Computed values

Crystal, Symmetry, Case, Theory, Mean shortest interatomic distance from the doping site [Å], Relative change in volume per atom [%]
KRbSe3, P1, "Sb_Se center (site 2 of 4), 1 out of 18", DFT-PBEsol, 2.564, 4.055